First-principles data

Compound	Symmetry	System	Theory	Remark	Result
Lu3InO4F4	P1	-	GGA-PBEsol	-	isotropic aggregate V_S 2.531 km s⁻¹; elastic-constant Debye temperature T_D 358.4 K
1T-palladium diselenide	P-3m1	[0001] axis strained uniaxially by -2%	SCAN	-	near-Fermi-level density of states (DOS, window half-width ≈ 0.2 eV) 0.365 states/eV per atom; mean Fermi speed 5.145 10⁵ m/s
ZrTiZn2Si4	P4mm	-	GGA-PBEsol	-	bulk modulus K 128 GPa
Ca6Mg2Cu3Ag	I4mm	-	AM05	-	near-Fermi-level density of states (DOS, window half-width ≈ 0.4 eV) 0.730 states/eV per atom
ditungsten nitride (W2N)	P6_3/mmc	(10-10) plane strained biaxially by +4.5%, remaining dimensions unchanged	HSE06	-	computed E_gap 0.00 eV
Zn4S2SeTe	Pm	[100] axis strained uniaxially by +0.8%	GGA-PBEsol	doubtful	average high-frequency dielectric constant 7.152; static refractive index n(0) averaged over directions 2.674
PtS	P42/mmc	-2.4% biaxial strain in the (110) plane	GFN1-xTB (tight binding)	doubtful: it relaxed to a cell whose proportions differ from the given one's by over 8%	lowest optical-branch frequency at the BZ center (negative for an imaginary mode) 75.78 cm-1
KMgBO3	C2/c	-	r²SCAN	-	computed E_gap 5.10 eV